Calculated properties

am-InGaZnO<sub>4</sub> with a surface OH concentration of 6.9 per nm², C atom (in a molecule with no bond to the surface; bonded to O and Co; one of 2 alike) of intact adsorbed CoCp(CO)2, coverage 0.86 per nm² by r²SCAN+rVV10 (remark: one small patch, and a learned potential made the glass; the surface is metastable, as it has a lower form) -> bond length C-O 1.15 Å, bond length C-Co 1.72 Å, height above the adsorbate-free surface's top heavy atom 0.8 Å
clean Ge(100)-p(2×2) with buckled dimers, C atom (bonded to O and 2 C, and to Ge of the surface) of intact adsorbed acetone, coverage 0.78 per nm² by r²SCAN+rVV10 -> bond length C-O 1.42 Å, bond length C-C 1.51 Å, bond length C-Ge (to the surface) 2.09 Å, height above the adsorbate-free surface's top heavy atom 1.5 Å
baddeleyite-type hafnia, C–La complex (C<sub>O</sub>–La<sub>Hf</sub>), charge 0, at a 4-fold site of O, C1 symmetry by HSE06 at r²SCAN's lattice -> bond length C-O (at the defect) 1.399 Å
Si<sub>0.5</sub>Ge<sub>0.5</sub>(100) with all dimers as OH–Si–Ge–H, alternating in orientation along the row, C atom (in C5H2F6O2; bonded to O and 2 C, and to Ge of the surface) of reacted hexafluoroacetylacetone (enol) (inserted into a surface Ge-Si bond), coverage 0.82 per nm² by r²SCAN+rVV10 (remark: one random arrangement of the alloy; other products may be lower) -> bond length C-O 1.42 Å, shortest bond length C-C 1.50 Å, longest bond length C-C 1.53 Å, bond length C-Ge (to the surface) 2.06 Å, height above the adsorbate-free surface's top heavy atom 0.2 Å